Calculated properties

We ran DD-PBE0 on HSE06 geometries on Cl on O's site next to Sr on Zr's site in monoclinic ZrO2 [P21/c] (charge -2, spin 1/2, on the O site with 3 Zr at a mean 2.09 Å, about C1 symmetry, nucleus: Zr with 7 O at 2.05 to 2.27 Å, 5.57 Å from the atom with the most spin) (remark: hardly checked against measurements for such a metal; the orbital term is left out, and may be large; the isotropic part lacks core polarization) and found that its b(⁹¹Zr) (axial hf coupling, A∥ = a + 2b) is 0.31 MHz.